Calculated properties

* amorphous indium gallium oxide with an atomic In:Ga ratio of 1:1, O atom (bonded to 1 In and 2 Ga at 1.85 to 2.19 Å), undefected host, quenched structure no. 5: LAK on r2SCAN geometries (remark: such values missed their lab check; a learned potential made the glass) ¹⁷O quadrupolar coupling constant C_Q 4.98 MHz
* a-In–Ga–Zn–O with cation ratio In:Ga:Zn = 1:2:1, O atom (bonded to 2 In and 1 Zn; 2.53 Å from the defect) at interstitial H (charge +1; as a hydroxyl; nearest metals Zn at 2.4 Å, Ga at 2.4 Å, In at 2.6 Å, In at 2.6 Å and In at 2.7 Å): HSE06 on r2SCAN geometries (remark: such values missed their lab check; a learned potential made the glass) ¹⁷O quadrupolar coupling constant C_Q 4.90 MHz
* a-In–Ga–Zn–O with cation ratio In:Ga:Zn = 5:1:6, O atom (bonded to 3 In and 1 Zn; 2.50 Å from the defect) at an O vacancy with one H 2.0 Å away (charge -1; as H on metal; the missing O was bonded to 1 In, 1 Ga and 1 Zn; the metals nearest to the vacant site are Zn at 1.6 Å, Ga at 1.7 Å, In at 2.3 Å, Zn at 3.4 Å and In at 3.4 Å): r2SCAN meta-GGA (remark: such values missed their lab check; a learned potential made the glass; it may ionize in a larger cell; metals trap two of the electrons, and in HSE06 such forms are almost never as stable as charge +1) ¹⁷O quadrupolar coupling constant C_Q -1.49 MHz, asymmetry parameter of the nuclear quadrupole interaction 0.39
* amorphous In-Ga oxide (In:Ga = 1:2), O atom (bonded to 3 In at 2.10 to 2.13 Å), defect-free, quenched sample 6: r2SCAN with semicore states (remark: such values missed their lab check; a learned potential made the glass) ¹⁷O quadrupolar coupling constant C_Q 4.49 MHz
* a-In–Ga–Zn–O with cation ratio In:Ga:Zn = 1:4:1, O atom (bonded to 2 In and 1 Zn; 3.38 Å from the defect) at interstitial H (charge -1; as H on metal; nearest metals Ga at 1.7 Å, Zn at 1.9 Å, Zn at 2.6 Å, Ga at 3.1 Å and Ga at 3.3 Å): r2SCAN meta-GGA (remark: such values missed their lab check; a learned potential made the glass; usually not the lowest form at this charge) ¹⁷O quadrupolar coupling constant C_Q 5.60 MHz, asymmetry parameter of the nuclear quadrupole interaction 0.52
* amorphous indium zinc oxide with an atomic In:Zn ratio of 2:1, O atom (bonded to 4 In; to 3 In without the defect; 3.58 Å from the defect) at an O vacancy (charge +2; the missing O was bonded to 2 In and 1 Zn; nearest metals In at 2.1 Å, Zn at 2.4 Å, In at 3.0 Å, Zn at 3.0 Å and In at 3.2 Å): HSE06 on r2SCAN geometries (remark: such values missed their lab check; a learned potential made the glass; includes a lasting rearrangement of the glass) ¹⁷O quadrupolar coupling constant C_Q -2.30 MHz
* amorphous gallium zinc oxide with an atomic Ga:Zn ratio of 5:1, O atom (bonded to 2 Ga and 1 Zn; 3.24 Å from the defect) at an O vacancy holding one H (charge -1; as H on metal; the missing O was bonded to 3 Ga; nearest metals Ga at 1.6 Å, Ga at 2.1 Å, Ga at 2.2 Å, Zn at 3.2 Å and Ga at 3.6 Å): HSE06 on r2SCAN geometries (remark: such values missed their lab check; a learned potential made the glass; metals trap two of the electrons) ¹⁷O quadrupolar coupling constant C_Q 6.15 MHz
* low-density amorphous InGaZnO₄ (5.24 g/cm³), O atom (bonded to 1 In, 1 Ga and 1 Zn; 3.12 Å from the defect) at an O vacancy with one H 3.7 Å away (charge -1; as H on metal; the missing O was bonded to 1 In and 2 Zn; the metals nearest to the vacant site are In at 1.7 Å, Zn at 1.8 Å, Zn at 1.9 Å, Zn at 2.5 Å and Zn at 3.2 Å): r2SCAN meta-GGA (remark: such values missed their lab check; a learned potential made the glass; metals trap two of the electrons, and in HSE06 such forms are almost never as stable as charge +1) ¹⁷O quadrupolar coupling constant C_Q 4.70 MHz, asymmetry parameter of the nuclear quadrupole interaction 0.20